Simulation summary

CaMgTaN3 (space group P21/m); PET-MAD-S 1.6 (machine-learned potential); bulk modulus B: 144 GPa
Co3Ni2Ag3 (space group Cmmm); EAM (force field); bulk modulus B: 143 GPa
ordered MgS0.6Te0.4 (space group Immm); DFT-PBEsol; bulk modulus B: 63 GPa
Cd8Zn2S2Te5Se3 (space group C2); Stillinger-Weber (force field); bulk modulus B: 52 GPa